cubic rubidium sodium chromium chloride (Rb₂NaCrCl₆) (space group Fm3̄m) by r2SCAN+U+rVV10 → net magnetization 0.00 μB/atom
AcPdTeO6 (space group P-31c) by DFT-r2SCAN → net magnetization 0.00 μB/atom
MnPd4PtP (space group P4/mmm) by DFT-r2SCAN → net magnetization 0.66 μB/atom
Sr6CaMn4O13 (space group P21) by r2SCAN+U → net magnetization 0.00 μB/atom
monoclinic Ni₂RhIr₂ intermetallic (space group C2/m) by DFT-r2SCAN → net magnetization 0.00 μB/atom
tetragonal barium yttrium manganese sulfide (BaYMn₂S₅) (space group P4/mmm) by DFT-r2SCAN → net magnetization 0.00 μB/atom
CsCuAm2Se4 (space group Cmcm) by r2SCAN+rVV10 → net magnetization 1.50 μB/atom
orthorhombic Mn₂Au₃Zn intermetallic (space group Cmmm) by DFT-r2SCAN → net magnetization 0.74 μB/atom
monoclinic Ti₃ZnIn intermetallic (space group C2/m) by DFT-r2SCAN → net magnetization 0.00 μB/atom
V4AuGa (space group Cmmm) by DFT-r2SCAN → net magnetization 0.00 μB/atom
NiPt2Au (space group P4/mmm) by DFT-r2SCAN → net magnetization 0.42 μB/atom
orthorhombic ordered Rb₀.₅Li₀.₅GdS₂ (space group Cmcm) by DFT-r2SCAN → net magnetization 0.00 μB/atom
orthorhombic CoNi₂Ir intermetallic (space group Pmm2) by DFT-r2SCAN → net magnetization 1.08 μB/atom
monoclinic manganese hafnium fluoride (Mn₂HfF₈) (space group C2/m) by r2SCAN+U → net magnetization 0.00 μB/atom
triclinic ordered NaHg₀.₅Cd₀.₅F₄ (space group P1̄) by DFT-r2SCAN → net magnetization 0.00 μB/atom
orthorhombic MnK₂Br₂Cl₂ (space group Immm) by r2SCAN+U+rVV10 → net magnetization 0.00 μB/atom
orthorhombic La₆Fe intermetallic (space group Pnma) by DFT-r2SCAN → net magnetization 0.27 μB/atom
rhombohedral ordered BaMg₁.₅Zn₀.₅ (space group R3̄m) by DFT-r2SCAN → net magnetization 0.07 μB/atom
Sc2Bi (space group I4/mmm) by DFT-r2SCAN → net magnetization 0.55 μB/atom
hexagonal EuNi₅ intermetallic (space group P6/mmm) by DFT-r2SCAN → net magnetization 0.72 μB/atom
Y2Co (space group Pnma) by DFT-r2SCAN → net magnetization 0.00 μB/atom
tetragonal MgZrCo₂ intermetallic (space group P4/mmm) by DFT-r2SCAN → net magnetization 0.00 μB/atom
monoclinic cesium iron iodide (Cs₃Fe₂I₈) (space group C2/m) by r2SCAN+U+rVV10 → net magnetization 0.00 μB/atom
monoclinic manganese indium tin chloride (MnInSnCl₅) (space group C2/c) by r2SCAN+U+rVV10 → net magnetization 0.00 μB/atom
spinel CoNi₂O₄ (space group Fd3̄m) by r2SCAN+U → net magnetization 0.14 μB/atom
hexagonal titanium rhodium germanide (Ti₆RhGe₂) (space group P6̄2m) by DFT-r2SCAN → net magnetization 0.00 μB/atom
tetragonal Y₅RuIn₄ intermetallic (space group P4/mmm) by DFT-r2SCAN → net magnetization 0.00 μB/atom
K3Tl3RuO8 (space group C2/m) by DFT-r2SCAN → net magnetization 0.00 μB/atom
monoclinic MoNaSi₂O₆ (space group C2/c) by r2SCAN+U → net magnetization 0.00 μB/atom
tetragonal barium europium oxide (Ba₂EuO₄) (space group I4/mmm) by DFT-r2SCAN → net magnetization 0.71 μB/atom
monoclinic copper cobalt chromium selenide (CuCo₂Cr₆Se₁₂) (space group C2/m) by DFT-r2SCAN → net magnetization 0.00 μB/atom
tetragonal Fr₂HF₄ (space group P4/mmm) by DFT-r2SCAN → net magnetization 0.00 μB/atom